Computed values

Within DFT-PBEsol, a Cd5SSeTe3(010) slab [Cm] (thickness t = 8.9 Å) is found to have an E_vac − E_VBM of 5.50 eV.
A sheet of MnBr2 [P63mc] (2 layers) was studied in hybrid DFT (HSE06), where its E_vac − E_VBM equals 7.17 eV.
an InAl5As6(100) slab [C2] (thickness t = 6.1 Å) was studied in HSEsol, where its E_vac − E_VBM equals 5.89 eV.
a CdHg2Se2Te(110) slab [Cmc2_1] (thickness t = 13.2 Å) was studied in DFT-PBEsol, where its E_vac − E_VBM equals 5.26 eV.
The (11-20) surface of HgGa4P4Se [R3m] (3.9 Å film) was studied in DFT (r2SCAN), where its E_vac − E_VBM equals 5.86 eV.
Within MS1, a SrHOBr(010) slab [C2/m] (thickness t = 8.5 Å) is found to have an E_vac − E_VBM of 6.05 eV.
a CuMoO4-III(010) slab (thickness t = 4.8 Å) was studied in DFT (r2SCAN) (remark: not the ground state), where its E_vac − E_VBM equals 7.31 eV.
Within hybrid DFT (HSE06), a Hg3Zn2Te5(100) slab [C2] (thickness t = 10.0 Å) is found to have an E_vac − E_VBM of 5.78 eV.
Within DFT-PBEsol, the (010) surface of Pb2SnS3 [Pmmn] (18.6 Å film) is found to have an E_vac − E_VBM of 4.14 eV.
The (100) surface of NaLiTe [P4/nmm] (13.4 Å film) was studied in hybrid DFT (HSE06), where its E_vac − E_VBM equals 5.06 eV.
A 2D form of 1T-HfSe2 (4-layer stack) was studied in rev-vdW-DF2, where its E_vac − E_VBM equals 5.66 eV.
a MgY2F8(001) slab [C2/m] (thickness t = 12.9 Å) was studied in WC, where its E_vac − E_VBM equals 7.80 eV.
Within DFT-PBEsol, a SrCa5O6(010) slab [C2/m] (thickness t = 10.3 Å) is found to have an E_vac − E_VBM of 3.71 eV.
A 2D form of In2Sb4Se4Te5 was studied in hybrid DFT (HSE06) (remark: doubtful), where its E_vac − E_VBM equals 5.45 eV.
a BaScAuS3(010) slab [P2_1/m] (thickness t = 5.9 Å) was studied in DFT (LDA), where its E_vac − E_VBM equals 4.84 eV.
a SrCaZnAs2(110) slab [Cmc2_1] (thickness t = 8.2 Å) was studied in DFT (r2SCAN), where its E_vac − E_VBM equals 3.31 eV.
Within DFT (LDA), a BeCN2(110) slab [I-42d] (thickness t = 5.4 Å) is found to have an E_vac − E_VBM of 6.63 eV.
Within r2SCAN+SOC, a Li2CaAg2As2(10-11) slab [R-3m] (thickness t = 11.2 Å) is found to have an E_vac − E_VBM of 3.62 eV.
Within HISS, a SrZrSe3(010) slab [Pnma] (thickness t = 3.9 Å) is found to have an E_vac − E_VBM of 7.03 eV.
Within BEEF-vdW, a Si2CGe(100) slab [Fmm2] (thickness t = 12.2 Å) is found to have an E_vac − E_VBM of 5.07 eV.
The (101) surface of Ag2CdI4 [I-42m] (5.7 Å film) was studied in HISS, where its E_vac − E_VBM equals 7.13 eV.
a SrGe2(11-20) slab [R-3m] (thickness t = 8.2 Å) was studied in optPBE-vdW, where its E_vac − E_VBM equals 3.44 eV.
Si_B in a sheet of UB2O6 (1/6 substitution) was studied in HISS, where its E_vac − E_VBM equals 5.24 eV.
a CdHg2Te3(010) slab [Cc] (thickness t = 13.8 Å) was studied in HISS, where its E_vac − E_VBM equals 5.61 eV.